Simulation summary

At the GGA-PBEsol level, the neutral Cu(Al) defect in AlCuAg2Sc4 [R-3m] (32-atom cell, from the pure elements) shows a defect formation enthalpy ΔHf of 0.57 eV.

According to PET-OMat-S (machine-learned potential), the neutral Y(Mg) defect (site 1 of 2) in Y3Mg2 [P4/mmm] (40-atom cell, Y-rich) has a defect formation enthalpy ΔHf of 0.64 eV.

According to HSE06 hybrid DFT, the neutral V(Ta) defect (site 3 of 4) in Ta4Zr3C7 [P1] (42-atom cell, from the pure elements) (remark: doubtful: it includes the strain energy of another functional's geometry) has a defect formation enthalpy ΔHf of 6.18 eV.

At the DFT-LDA level, a neutral Cs-on-K antisite in CsK2Au3Sb2 [R-3m] (32-atom cell, from the pure elements) (remark: doubtful: it includes the strain energy of another functional's geometry) shows a defect formation enthalpy ΔHf of -0.22 eV.

According to HSE06 hybrid DFT, a neutral Al vacancy (12-fold site) in Ca2PdCuAl4 [Amm2] (32-atom cell, from the pure elements) (remark: doubtful: it includes the strain energy of another functional's geometry) has a defect formation enthalpy ΔHf of 1.91 eV.

At the GGA-PBEsol level, the neutral Te(As) defect in ZnPd7As2Te2 [I4/mmm] (24-atom cell, from the pure elements) shows a defect formation enthalpy ΔHf of 0.06 eV.

According to MS-PBEl, a neutral H interstitial in Ni6In2N [P4/mmm] (36-atom cell, from the pure elements) (remark: doubtful: it includes the strain energy of another functional's geometry) has a defect formation enthalpy ΔHf of -0.33 eV.

At the HSE06 hybrid DFT level, a neutral As vacancy in CaCu6As2 [P4/mmm] (36-atom cell, from the pure elements) (remark: doubtful: it includes the strain energy of another functional's geometry) shows a defect formation enthalpy ΔHf of 1.01 eV.

According to GGA-PBEsol, the neutral V(Al) defect (next to 3 P and 1 Sb) in Al6P2AsSb3 [P3m1] (48-atom cell, from the pure elements) (remark: doubtful) has a defect formation enthalpy ΔHf of 3.12 eV.

At the vdW-DF-cx level, a neutral Pt vacancy in La2YPt2 [P4/mbm] (30-atom cell, from the pure elements) (remark: doubtful: it includes the strain energy of another functional's geometry) shows a defect formation enthalpy ΔHf of 2.87 eV.

According to GGA-PBEsol, the neutral V(Pd) defect in Zn5Pd4Sr2 [Fmmm] (33-atom cell, from the pure elements) has a defect formation enthalpy ΔHf of 1.63 eV.

According to GGA-PBEsol, a neutral Mo-on-Si antisite in MoRu2Si [P4/mmm] (32-atom cell, from the pure elements) has a defect formation enthalpy ΔHf of 2.26 eV.

At the r2SCAN meta-GGA level, the neutral V(Cu) defect in CuBaN [P42/mmc] (24-atom cell, from the pure elements) shows a defect formation enthalpy ΔHf of 1.06 eV.

At the rev-vdW-DF2 level, the neutral O(i) defect in GaRhZr4 [I422] (24-atom cell, from the pure elements) (remark: doubtful: it includes the strain energy of another functional's geometry) shows a defect formation enthalpy ΔHf of -4.79 eV.

According to SevenNet-l3i5 (machine-learned potential), the neutral V(O) defect (site 3 of 3) in LuYLa2O6 [P21/c] (40-atom cell, from the pure elements) has a defect formation enthalpy ΔHf of 7.20 eV.

At the PET-OMAD-S (machine-learned potential) level, a neutral As interstitial in Zr7As4 [P-1] (44-atom cell, Zr-rich) shows a defect formation enthalpy ΔHf of 3.94 eV.

At the vdW-DF-cx level, a neutral Rb vacancy in RbTlS [C2/m] (36-atom cell, from the pure elements) (remark: doubtful: it includes the strain energy of another functional's geometry) shows a defect formation enthalpy ΔHf of 2.81 eV.

According to r2SCAN meta-GGA, the neutral V(In) defect (next to 2 In and 10 Sn) in Sn5In3 [Pmmm] (32-atom cell, In-rich) (remark: doubtful) has a defect formation enthalpy ΔHf of 0.01 eV.

According to r2SCAN+SOC, the neutral V(Rh) defect (6-fold site) in Rh5AgSe8 [I-4m2] (28-atom cell, from the pure elements) has a defect formation enthalpy ΔHf of 2.18 eV.

According to r2SCAN meta-GGA, the neutral V(Te) defect (next to 1 Cd, 2 Pb and 3 Sn) in Sn2CdPbTe4 [P2/m] (32-atom cell, from the pure elements) has a defect formation enthalpy ΔHf of 2.10 eV.

At the r2SCAN+rVV10 level, the neutral Hf(Al) defect in AlCoHf [P31m] (27-atom cell, from the pure elements) shows a defect formation enthalpy ΔHf of 1.13 eV.

At the DFT-LDA level, a neutral Zn-on-Te antisite in Hg2Zn3Se4Te [R3m] (40-atom cell, from the pure elements) (remark: doubtful: it includes the strain energy of another functional's geometry) shows a defect formation enthalpy ΔHf of 4.45 eV.

At the r2SCAN+D4 level, the neutral V(S) defect in In2STe2 [Cm] (35-atom cell, from the pure elements) (remark: doubtful: it includes the strain energy of another functional's geometry) shows a defect formation enthalpy ΔHf of 1.54 eV.

According to DFT-LDA, the neutral Ag(In) defect in In2AgMnSe4 [I-42m] (32-atom cell, from the pure elements) (remark: doubtful: it includes the strain energy of another functional's geometry) has a defect formation enthalpy ΔHf of 0.39 eV.

At the HSE06 hybrid DFT level, the neutral Y(i) defect in Al2Cu3Y [P6/mmm] (54-atom cell, from the pure elements) (remark: doubtful: it includes the strain energy of another functional's geometry) shows a defect formation enthalpy ΔHf of 1.91 eV.

According to DFT-LDA, the neutral V(Zr) defect (8-fold site) in Pd4Zr3Sb4 [P1] (33-atom cell, from the pure elements) (remark: doubtful: it includes the strain energy of another functional's geometry) has a defect formation enthalpy ΔHf of 2.75 eV.

According to LAK, the neutral V(Y) defect (site 1 of 2) in InSc3Y2N6 [Pm] (24-atom cell, from the pure elements) (remark: doubtful: it includes the strain energy of another functional's geometry) has a defect formation enthalpy ΔHf of 9.01 eV.

According to HSE06 hybrid DFT, the neutral H(i) defect in InPdCa [P31m] (27-atom cell, from the pure elements) (remark: doubtful: it includes the strain energy of another functional's geometry) has a defect formation enthalpy ΔHf of -0.09 eV.

At the r2SCAN meta-GGA level, the neutral V(Rh) defect (site 3 of 3) in CuRh4Sr2Sb3 [P-4m2] (30-atom cell, from the pure elements) shows a defect formation enthalpy ΔHf of 0.59 eV.

At the PET-MAD-S 1.6 (machine-learned potential) level, the neutral Hf(Pb) defect (site 1 of 2) in SnHfPb2O6 [R3] (30-atom cell, from the pure elements) shows a defect formation enthalpy ΔHf of -4.05 eV.

At the HSE06 hybrid DFT level, the neutral V(N) defect (next to 1 Al, 2 B and 1 In) in AlInB2N4 [Pmm2] (32-atom cell, from the pure elements) (remark: doubtful: it includes the strain energy of another functional's geometry) shows a defect formation enthalpy ΔHf of 1.24 eV.

According to MACE-MPA-0 (machine-learned potential), a neutral Cr vacancy (6-fold site) in CuCr5Se8 [I-4m2] (28-atom cell, from the pure elements) has a defect formation enthalpy ΔHf of 2.30 eV.